Calculated properties

CaLaY2Te4 (Imma), Imma order with 46% unlike pairs
functional: DFT (PBEsol)
average DOS within approximately ±0.4 eV of the Fermi level: 0.522 states/eV per atom
energy relative to the P2/m ordering: 0.026 meV/atom

orthorhombic Fe-Al-Sn compound Fe14AlSn (Cmmm), +2% isotropic strain within the (010) plane
functional: hybrid DFT (HSE06)
average DOS within approximately ±0.4 eV of the Fermi level: 0.354 states/eV per atom
spin polarization near the Fermi level: -46.26 %
maximum local spin moment: 2.996 Bohr magnetons

cubic Ti-Mo-Mn compound TiMoMn4 (F-43m), +1.6% equibiaxial strain in (001), other strain components zero
functional: DFT (r2SCAN)
energy difference ΔE with respect to the unstrained lattice: 10.33 meV/atom
average in-plane normal stress (+ tensile, − compressive): 8.313 GPa

Ga2B4As3Sb3 (P3m1)
functional: DFT (r2SCAN)
hole eff. mass (directional harmonic avg.): 0.186 mₑ
isotropic shear modulus μ (Hill approximation): 71.79 GPa
Young's modulus (Voigt–Reuss–Hill average): 171.7 GPa
elastic constant C11: 195.6 GPa
elastic constant C12: 43.36 GPa

orthorhombic Ca-Ni-Pd-Pb compound CaNi2Pd2Pb6 (Amm2)
functional: PET-OMat-S (machine-learned potential)
frequency of the lowest Γ-point optical mode (negative values denote imaginary frequencies): 36.46 cm⁻¹

orthorhombic Y7Ni2TeSe (Imm2), ε = +1% along [001], all other strain components zero
functional: DFT (r2SCAN)
energy difference ΔE with respect to the unstrained lattice: 0.762 meV/atom
uniaxial stress (tension positive): 0.890 GPa

monoclinic NaO2Br (C2/c), at the lattice parameters of NaO2Cl
functional: v2-sregTM
average electron effective mass: 0.71 mₑ

orthorhombic VNb2WSe8 (vanadium niobium tungsten selenide) (Pmm2)
functional: HSE06+D3(BJ)
remark: doubtful: the cells may be in different spin or electronic states, so their differences needn't come from the stated change
average DOS within approximately ±0.4 eV of the Fermi level: 0.139 states/eV per atom

CsTaCl6 (F-43m)
functional: DFT (r2SCAN)
isotropic shear modulus μ (Hill approximation): 2.52 GPa
Young's modulus (Voigt–Reuss–Hill average): 6.69 GPa
elastic constant C11: 8.54 GPa
elastic constant C12: 5.45 GPa
elastic constant C44: 3.50 GPa

tetragonal BaVMnP2 (barium vanadium manganese phosphide) (I-4m2), -2.25% equibiaxial strain in (001), other strain components zero
functional: hybrid DFT (HSE06)
remark: doubtful
computed VBM–CBM gap: 0.00 eV

MoRh (Amm2)
functional: DFT (r2SCAN)
average DOS within approximately ±0.4 eV of the Fermi level: 0.770 states/eV per atom

tetragonal Ca2IrO4 (calcium iridium oxide) (I4/mmm)
functional: RPA@r2SCAN
E_f: -2.06 eV atom⁻¹